Calculated properties

When K$_2$AgNbS$_4$ in Fddd is calculated with r²SCAN+rVV10, the electron effective mass along a is 1.9 mₑ, the electron mass parallel to the b-axis is 3.0 mₑ and the c-axis electron effective mass is 3.3 mₑ.

When K$_2$YUS$_4$ in P2/m is calculated with r²SCAN+rVV10, the magnetization M is 0.4 μB/atom.

We ran r2SCAN on Hf$_2$AgZn$_6$ in P6/mmm and found that its imaginary part of the dielectric constant due to interband transitions at 3 eV is 15 and its imaginary part of the dielectric constant due to interband transitions at 5 eV is 7.0.

We ran r2SCAN on ScIr$_2$Zn in P4/mmm and found that its free-carrier plasma energy without interband screening is 6.22 eV, its lowest bare plasma energy over all polarisations is 5.94 eV, its lowest plasmon energy is 13.42 eV, its solar absorptance of an opaque sample is 43 %, its light transmittance τ$_v$ of a 10 nm layer is 23 % and its spectral width of the hyperbolic regime is 0.00 eV.

We ran r2SCAN on CaFeIr in Imma and found that its density of states at the Fermi level is 0.67 per eV per atom.

When Zn$_3$Ga$_2$Al$_2$ in P$\bar{1}$ is calculated with r2SCAN, the imaginary part of the dielectric constant due to interband transitions at 3 eV is 13 and the imaginary part of the dielectric constant due to interband transitions at 5 eV is 2.3.

We ran r2SCAN on Sc$_2$MnPdC in P4/mmm and found that its mean atoms-in-molecules (AIM) charge on Sc is 1.64 e, its mean atoms-in-molecules (AIM) charge on Mn is 0.49 e, its mean atoms-in-molecules (AIM) charge on Pd is -1.74 e and its mean atoms-in-molecules (AIM) charge on C is -2.03 e.

When Hf$_4$AlN$_2$ in Cmcm is calculated with r2SCAN, the minimum hafnium–nitrogen bond distance d$_{min}$ is 2.23 Å and the minimum hafnium–aluminum bond distance d$_{min}$ is 2.69 Å.

When LaPd$_{10}$Pt$_2$ in Fmmm is calculated with r2SCAN, the reflectivity (450 nm) is 58 %, the reflectivity (550 nm) is 59 %, the reflectivity (633 nm) is 61 % and the reflectivity (650 nm) is 62 %.

When NiCuP in F$\bar{4}$3m is calculated with r2SCAN, the real part of the relative permittivity at 633 nm is -3.6 and the imaginary part of the relative permittivity at 633 nm is 4.7.

When AuHf$_4$S$_8$ in F$\bar{4}$3m is calculated with r2SCAN, the ΔH$_f$ is -1.6 eV/atom.

We ran r2SCAN on Ti$_2$MoSn in Cmcm and found that its magnitude of the Mo quadrupole coupling constant is 2.47 MHz, its position of the highest-frequency peak in the molybdenum NQR spectrum is 0.726 MHz, its electric field gradient V$_{zz}$ at Sn is -1.78 ×10²¹ V/m² and its electric field gradient asymmetry η at the tin nucleus is 0.64.

When MnTeF$_2$ in R$\bar{3}$m is calculated with r²SCAN+U+rVV10, the imaginary part of the dielectric constant due to interband transitions at 3 eV is 1.9 and the imaginary part of the dielectric constant due to interband transitions at 5 eV is 0.31.

When PbYb$_2$Se$_4$ in Pnma is calculated with r²SCAN+rVV10, the Pb 6s PDOS at E$_F$ (states/eV/Pb atom) is 0.024, the Pb 6p PDOS at E$_F$ (states/eV/Pb atom) is 0.030, the Yb 5d PDOS at E$_F$ (states/eV/Yb atom) is 0.044, the Yb 4f PDOS at E$_F$ (states/eV/Yb atom) is 1.67 and the Se 4p PDOS at E$_F$ (states/eV/Se atom) is 0.34.

We ran r2SCAN on scandium orthotantalate in C2/c and found that its atomic volume is 11 Å3/atom.

When Ba2HfS4 in I4/mmm is calculated with r²SCAN+rVV10 shifted to the HSE06 gap, the long-wavelength refractive index is 2.47, the high-frequency dielectric constant is 6.11, the refractive index at a wavelength of 589 nm is 2.68, the long-wavelength birefringence is 0.031, the 589 nm birefringence is 0.038 and the photon energy hν at the 1 per micron onset of direct absorption is 1.91 eV.